At the r2SCAN level, Ta on Si's site at the C core of the 30° Shockley partial in SiC in F-43m (Burgers vector 1/6⟨112⟩, line along ⟨110⟩, glide plane (111), core structure: glide set, with its core atoms paired along the line, one defect per 12.3 Å of line) (remark: this method missed its lab check in Si) shows a binding energy to the dislocation (positive if they attract, charge +1) of 0.93 eV. At the r2SCAN level, copper on the aluminum sublattice at the As-core 30° Shockley partial dislocation in cubic aluminum arsenide in F-43m (Burgers vector 1/6⟨112⟩, line along ⟨110⟩, glide plane (111), core structure: glide set, with its core atoms paired along the line, one defect per 16.1 Å of line) (remark: this method missed its lab check in Si; includes the potential of a charged line, which depends on the cell) shows a binding energy to the dislocation (positive if they attract, charge -1) of 0.89 eV and a binding energy to the dislocation (positive if they attract, charge -2) of 0.75 eV. At the r2SCAN level, interstitial La at the perfect 60° dislocation in cubic silicon in Fd-3m (Burgers vector 1/2⟨110⟩, line along ⟨110⟩, glide plane (111), core structure: glide set, with a 5/7 ring and its core atoms paired along the line, one defect per 15.4 Å of line) (remark: this method missed its lab check; the clean dislocation would itself be charged) shows a binding energy to the dislocation (positive if they attract, charge +1) of 4.23 eV. At the r2SCAN level, zinc interstitial at the Ga-core Lomer edge dislocation in cubic gallium arsenide in F-43m (Burgers vector 1/2⟨110⟩, line along ⟨110⟩, glide plane (001), core structure: 5/7 ring, one defect per 16.0 Å of line) (remark: this method missed its lab check in Si; may be much too strong, as the cell's other dislocations add to the shear; the crystal between the cell's cores is strongly sheared) shows a binding energy to the dislocation (positive if they attract, charge 0) of 1.66 eV. According to r²SCAN on PBEsol geometries, W-site Y impurity at the mixed dislocation (b = 1/2⟨111⟩, character angle 71°) in cubic tungsten in Im-3m (b = 1/2⟨111⟩, line direction ⟨111⟩, slip plane (110), defect spacing of 8.2 Å along the line) (remark: this method missed its lab check) has a binding energy to the dislocation (positive if they attract) of 1.83 eV. According to PBEsol, Pd replacing Mo at a ⟨100⟩ dislocation of edge character in cubic molybdenum in Im-3m (b = ⟨100⟩, ξ ∥ ⟨011⟩, (011) glide plane, defect repeated periodically every 8.9 Å along the line) (remark: the same calculation in r2SCAN missed its lab check in other metals) has a binding energy to the dislocation (positive if they attract) of 1.28 eV. According to PBEsol, copper replacing niobium at the pure screw (1/2)⟨111⟩ dislocation in cubic niobium in Im-3m (b = 1/2⟨111⟩, ξ ∥ ⟨111⟩, defect repeated periodically every 8.5 Å along the line) (remark: the same calculation in r2SCAN missed its lab check in other metals) has a binding energy to the dislocation (positive if they attract) of 0.09 eV. At the HSE06 on r²SCAN geometries level, the Ga vacancy at the P-core 30° Shockley partial in cubic gallium phosphide in F-43m (Burgers vector 1/6⟨112⟩, line along ⟨110⟩, glide plane (111), core structure: glide set, with its core atoms paired along the line, one defect per 15.4 Å of line) (remark: the same calculation in r2SCAN missed its lab check in Si; includes the potential of a charged line, which depends on the cell; a neighbour fills the vacancy at the core or in the bulk) shows a binding energy to the dislocation (positive if they attract, Fermi level 0.36 eV above the valence band) of 1.20 eV and a binding energy to the dislocation (positive if they attract, Fermi level 1.34 eV above the valence band) of 1.30 eV. At the r2SCAN level, Ca_Ga at the perfect basal screw dislocation in hexagonal gallium nitride in P63mc (Burgers vector 1/3⟨11-20⟩, line along ⟨11-20⟩, core structure: shuffle set, in the middle of a six-membered ring, one defect per 12.7 Å of line) (remark: this method missed its lab check in Si) shows a binding energy to the dislocation (positive if they attract, charge -1) of 1.77 eV and a binding energy to the dislocation (positive if they attract, charge 0) of 1.97 eV. According to r2SCAN, Ti dopant at an C lattice site, 1/2⟨110⟩{001} Lomer edge dislocation, in cubic carbon in Fd-3m (Burgers vector 1/2⟨110⟩, line along ⟨110⟩, glide plane (001), core structure: 5/7 ring, one defect per 10.1 Å of line) (remark: this method missed its lab check in Si; the crystal between the cell's cores is strongly sheared) has a binding energy to the dislocation (positive if they attract, Fermi level 0.05 eV above the valence band) of 6.96 eV and a binding energy to the dislocation (positive if they attract, Fermi level 3.5 eV above the valence band) of 8.15 eV. According to dielectric-dependent r²SCAN hybrid on r²SCAN geometries, Al dopant at an Ge lattice site, 1/2⟨110⟩{001} Lomer edge dislocation, in cubic germanium in Fd-3m (Burgers vector 1/2⟨110⟩, line along ⟨110⟩, glide plane (001), core structure: 5/7 ring, one defect per 16.1 Å of line) (remark: the same calculation in r2SCAN missed its lab check in Si; an electronic state is unsure; the crystal between the cell's cores is strongly sheared) has a binding energy to the dislocation (positive if they attract, charge -1) of 0.61 eV. At the r2SCAN level, Ge on As's site at the B core of the 90° Shockley partial in BAs in F-43m (Burgers vector 1/6⟨112⟩, line along ⟨110⟩, glide plane (111), core structure: glide set, with the double-period reconstruction, one defect per 13.5 Å of line) (remark: this method missed its lab check in Si; includes the potential of a charged line, which depends on the cell) shows a binding energy to the dislocation (positive if they attract, Fermi level 0.11 eV above the valence band) of -0.04 eV and a binding energy to the dislocation (positive if they attract, Fermi level 0.54 eV above the valence band) of -0.10 eV. At the PBEsol level, substitutional V (Ag site) at the 1/2⟨110⟩ dislocation of edge character in cubic silver in Fm-3m (b = 1/2⟨110⟩, line direction ⟨112⟩, slip plane (111), defect spacing of 9.9 Å along the line) (remark: the same calculation in r2SCAN missed its lab check; only the best place tried, as it's hardly bound or is repelled) shows a binding energy to the dislocation (positive if they attract) of -0.02 eV. At the PBEsol level, Ru on Au's site at the 1/2⟨110⟩ 60° dislocation in Au in Fm-3m (Burgers vector 1/2⟨110⟩, line along ⟨110⟩, glide plane (111), one defect per 8.7 Å of line) (remark: the same calculation in r2SCAN missed its lab check in other metals; only the best place tried, as it's hardly bound or is repelled) shows a binding energy to the dislocation (positive if they attract) of 0.00 eV. At the r2SCAN level, interstitial Cu at the In core of the 90° Shockley partial in InP in F-43m (Burgers vector 1/6⟨112⟩, line along ⟨110⟩, glide plane (111), core structure: glide set, with the double-period reconstruction, one defect per 16.7 Å of line) (remark: this method missed its lab check in Si; includes the potential of a charged line, which depends on the cell) shows a binding energy to the dislocation (positive if they attract, charge +1) of 0.84 eV. According to dielectric-dependent r²SCAN hybrid on r²SCAN geometries, Se substituting for N at a mixed (a+c) threading dislocation in hexagonal aluminum nitride in P63mc (1/3⟨11-23⟩(1-100) slip system, dislocation line along [0001], lowest-energy core configuration found, 1 defect per 10.0 Å of dislocation length) (remark: the same calculation in r2SCAN missed its lab check in Si; the core shifts or is rebuilt, so it depends on the defects' spacing; may not be converged with the cell's size) has a binding energy to the dislocation (positive if they attract, Fermi level at mid-gap, charge 0 at the core and +1 in the bulk) of 3.70 eV.